Computed values

## Nb2CN in P-6m2, neutral C-on-N antisite, 32-atom cell, from the pure elements
DFT (PBEsol) results
formation energy E_f: 1.67 eV

## Li3TaO4 in P2/c, neutral Li vacancy (site 4 of 6), 48-atom cell, from the pure elements
DFT-LDA results
remark: doubtful: it includes the strain energy of another functional's geometry
formation energy E_f: 5.26 eV

## Sc3SnO (scandium tin oxide) in Pm-3m, neutral O vacancy, 35-atom cell, from the pure elements
MACE-MPA-0 (machine-learned potential) results
formation energy E_f: 6.29 eV

## Ca4Mg3H14 (calcium magnesium hydride) in P31m, neutral Ca vacancy (site 2 of 2), 63-atom cell, from the pure elements
r2SCAN meta-GGA results
formation energy E_f: 7.29 eV

## Co-Pt-Ni compound CoPt2Ni in Pmm2, neutral Pt vacancy (next to 4 Co, 2 Ni and 6 Pt), 32-atom cell, from the pure elements
r2SCAN+rVV10 results
remark: doubtful: it includes the strain energy of another functional's geometry
formation energy E_f: 1.96 eV

## SnGe9Si2 in P-4m2, neutral Sn vacancy, 48-atom cell, from the pure elements
PET-MAD-S 1.6 (machine-learned potential) results
formation energy E_f: 1.92 eV

## ordered Sc0.5Al0.5N in Pmm2, neutral Al vacancy (site 1 of 3), 48-atom cell, from the pure elements
DFT (PBEsol) results
formation energy E_f: 7.19 eV

## BaPdI4O12 in P1, neutral O vacancy (site 4 of 12), 36-atom cell, from the pure elements
vdW-DF-cx results
remark: doubtful: it includes the strain energy of another functional's geometry
formation energy E_f: 1.25 eV

## Ga3Al3P5Sb in P3m1, neutral P vacancy (site 1 of 5), 36-atom cell, from the pure elements
r2SCAN+SOC results
remark: doubtful: it includes the strain energy of another functional's geometry
formation energy E_f: 4.48 eV

## Hf2Zr2SnS10 (hafnium zirconium tin sulfide) in P-1, neutral S vacancy (next to 2 Hf and 1 Zr), 30-atom cell, from the pure elements
optB88-vdW results
remark: doubtful: it includes the strain energy of another functional's geometry
formation energy E_f: 3.21 eV

## ordered Ga0.375Al0.625As in Cm, neutral Al vacancy (site 4 of 4), 32-atom cell, from the pure elements
DFT-LDA results
remark: doubtful: it includes the strain energy of another functional's geometry
formation energy E_f: 4.13 eV

## V-Rh compound V8Rh in I4/mmm, neutral vanadium vacancy (next to 2 Rh and 6 V), 27-atom cell, Rh-rich
rev-vdW-DF2 results
remark: doubtful: it includes the strain energy of another functional's geometry
formation energy E_f: 2.71 eV

## Au7Ag5 in C2/m, neutral Ag vacancy (next to 4 Ag and 8 Au), 36-atom cell, Au-rich
r2SCAN-L results
remark: doubtful: it includes the strain energy of another functional's geometry
formation energy E_f: 0.42 eV

## La-Cu-Zn-Al compound La2Cu3ZnAl4 in P-4m2, neutral Cu-on-Al antisite (site 1 of 3), 30-atom cell, from the pure elements
DFT (PBEsol) results
formation energy E_f: 1.14 eV

## Sr2Ag3AlSn4 in P-4m2, neutral Ag vacancy (5-fold site), 30-atom cell, from the pure elements
PET-OMat-S (machine-learned potential) results
formation energy E_f: 0.46 eV

## Mg-Ag-Ga compound MgAg5Ga6 in C2/m, neutral Ga vacancy (site 2 of 2), 36-atom cell, from the pure elements
r2SCAN+SOC results
remark: doubtful: it includes the strain energy of another functional's geometry
formation energy E_f: 0.25 eV

## NaAlSe2 in C2/m, neutral Se vacancy (4-fold site), 32-atom cell, from the pure elements
PET-OMat-S (machine-learned potential) results
formation energy E_f: 3.01 eV

## Tl2CuNiF6 (thallium copper nickel fluoride) in P4/mmm, neutral F vacancy (next to 1 Cu and 1 Ni), 30-atom cell, from the pure elements
r2SCAN+rVV10 results
remark: not the ground state
formation energy E_f: 3.39 eV

## ordered Ga0.75Al0.25As0.25Sb0.75 in P1, neutral Sb vacancy (site 2 of 3), 32-atom cell, from the pure elements
HSE06 hybrid DFT results
remark: doubtful: it includes the strain energy of another functional's geometry
formation energy E_f: 3.42 eV

## YSc5InN7 (yttrium scandium indium nitride) in Cm, neutral Sc vacancy (site 4 of 5), 28-atom cell, from the pure elements
r2SCAN+D3(BJ) results
formation energy E_f: 10.33 eV

## TiMoSi2C4 in P3m1, neutral Si vacancy (site 2 of 2), 32-atom cell, from the pure elements
HSE06 hybrid DFT results
remark: doubtful: it includes the strain energy of another functional's geometry
formation energy E_f: 4.10 eV

## β-Hg in I4/mmm, neutral C interstitial defect, 32-atom cell, from the pure elements
r2SCAN meta-GGA results
remark: doubtful: it relaxed to a cell whose proportions differ from the given one's by over 8%
formation energy E_f: 4.60 eV

## CaMg6In4 in P-6m2, neutral In vacancy (6-fold site), 33-atom cell, from the pure elements
PET-OMat-S (machine-learned potential) results
formation energy E_f: 0.87 eV

## ZnIn2Se4 (zinc indium selenide) in P-42m, neutral Zn vacancy, 28-atom cell, from the pure elements
DFT (PBEsol) results
formation energy E_f: 3.05 eV